Simulation summary

- the reaction Ru(C2H5)* → Ru(CH3CH)* + H* on Ru(10-11): rev-vdW-DF2 (remark: this method puts whole depositions too far uphill) reaction energy for separately adsorbed reactants and products -0.17 eV
- reaction Mo((CH3)3CN)2(N(CH3)2)* → Mo((CH3)3CN)2* + N(CH3)2* on Mo(111): r2SCAN+rVV10//rev-vdW-DF2 (remark: this method puts whole depositions too far uphill) reaction energy for separately adsorbed reactants and products -1.09 eV